Computed values

## LiNa2BiBr6 (R3)
PET-MAD-S 1.6 (machine-learned potential) results
remark: without LO-TO splitting
maximum zone-center phonon frequency (no LO-TO splitting): 211 1/cm

## HfZr3C2N2 (Cmmm, No. 65)
DFT-PBEsol results
remark: without LO-TO splitting
maximum zone-center phonon frequency (no LO-TO splitting): 663 1/cm

## Sn2S2SeTe (P3m1, No. 156), under uniaxial strain of +1% in the [1-100] direction, other dimensions fixed
r²SCAN+D3(BJ) results
remark: without LO-TO splitting
maximum zone-center phonon frequency (no LO-TO splitting): 312 1/cm

## CsAgTe (P-6m2, No. 187)
DFT-r2SCAN results
remark: without LO-TO splitting
maximum zone-center phonon frequency (no LO-TO splitting): 128 1/cm